First-principles data

- triclinic AgCuILiS₃Te (No. 1): r2SCAN (remark: doubtful: it includes the strain energy of another functional's geometry) heat of formation -0.43 eV/atom
- orthorhombic GeO₈SiSn₂ (No. 71): SCAN heat of formation -2.08 eV/atom
- cubic Co₄CuNiS₈ (No. 216): r2SCAN heat of formation -0.54 eV/atom
- monoclinic SSeW (No. 8): PBE+D3(BJ) heat of formation -0.76 eV/atom
- orthorhombic O₄PbSi (No. 31): AM05 heat of formation -1.49 eV/atom
- TiTaS2 (Imm2): PBE heat of formation -1.12 eV/atom
- monoclinic S₃SeSnTi (No. 6): PBE+D3(BJ) heat of formation -0.83 eV/atom
- monoclinic O₇Sc₂SiTi (No. 8): PBE heat of formation -3.23 eV/atom